Task: estimate the DFT (PBEsol) result for K2CoF2Br2 (space group C2/m) (biaxially strained by -1% in the (001) plane) (remark: doubtful: the cell isn't fully relaxed).
Answer: maximum spin magnetic moment on a single atom 2.429 Bohr magnetons, E_strained − E_unstrained 1.101 meV atom⁻¹ and mean in-plane stress σ∥ (positive = tensile) -0.304 GPa

Task: estimate the DFT (r2SCAN) result for LiLu2RuO6 (lithium lutetium ruthenium oxide) (space group P21/c) (remark: doubtful: differences from other cells or methods may come from unequal k-meshes, smearings or other settings).
Answer: maximum spin magnetic moment on a single atom 1.758 Bohr magnetons

Task: estimate the hybrid DFT (HSE06) result for Ti2CuIn intermetallic (space group P4/mmm) (fixed Ti2PdIn cell) (remark: doubtful).
Answer: maximum spin magnetic moment on a single atom 0.931 Bohr magnetons

Experiment gives unstrained NiO (NaCl type, rhombohedrally distorted, R-3m) an ordered moment of 1.8 μB (for Ni).
Q: What does r²SCANh give for nickel(II) oxide (space group R-3m) (ε_[1-100] = -2%, uniaxial)?
A: The maximum spin magnetic moment on a single atom is 1.670 Bohr magnetons, the E_strained − E_unstrained is 3.033 meV atom⁻¹ and the applied uniaxial stress (σ > 0 for tension) is -5.345 GPa.